amorphous Se45Ge32As23
functional: a learned potential
volumetric mass density: 4.478 g/cm3
atomic number density: 35.478 atoms/nm³
⟨r⟩: 2.890

amorphous Ta62Cu23Ir8Pt7
functional: DFT (r2SCAN)
remark: a learned potential made the glass; some cells are partly ordered
density d: 15.7 g/cm3

amorphous Fe69P17Ti14
functional: DFT (r2SCAN)
remark: a learned potential made the glass; some cells are partly ordered
density d: 6.69 g/cm3

amorphous Ta2O5-TiO2-GeO2 (molar ratio 36.1:49:15)
functional: r²SCAN+rVV10
remark: a learned potential made the glass
volumetric mass density: 6.157 g/cm3
Young's modulus: 97.293 GPa
average cation coordination: 5.456
average nearest-neighbor bond length: 1.929 angstrom
ΔEf: -2.971 eV/atom

amorphous Ge29Sb24Te47
functional: a learned potential
volumetric mass density: 5.732 g/cm3
atomic number density: 31.310 atoms/nm³
⟨r⟩: 3.177

amorphous ZnO-GeO2-In2O3 (molar ratio 55.6:33.3:11.1)
functional: r²SCAN+rVV10
remark: a learned potential made the glass
density d: 5.35 g/cm3

amorphous Pd80Si20
functional: DFT (r2SCAN)
remark: a learned potential made the glass
density d: 10.2 g/cm3

amorphous Al2O3-ZrO2-HfO2 (molar ratio 27.4:36.9:35.7)
functional: r²SCAN+rVV10
remark: a learned potential made the glass
volumetric mass density: 5.855 g/cm3
Young's modulus: 148.579 GPa
average cation coordination: 5.638
average nearest-neighbor bond length: 2.009 angstrom
ΔEf: -3.493 eV/atom